DFT results

MgB2C2 [Pnnm], neutral C self-interstitial (C_i), 60-atom supercell, elemental reference states
functional: r2SCAN
energy of formation: 4.4 eV

K2MgSnTe4 [I-42m], neutral Mg vacancy (V_Mg), 32-atom supercell, elemental reference states
functional: r2SCAN
energy of formation: 3.9 eV

Ti3RuPd4 [P4/mmm], neutral Ti antisite on the Ru site (Ti_Ru), 32-atom supercell, elemental reference states
functional: r2SCAN
energy of formation: 1.5 eV

Ti4Ir7Ge6 [Im-3m], neutral Ge antisite on the Ti site (Ge_Ti), 34-atom supercell, elemental reference states
functional: HSE06
remark: doubtful: it includes the strain energy of another functional's geometry
energy of formation: 2.8 eV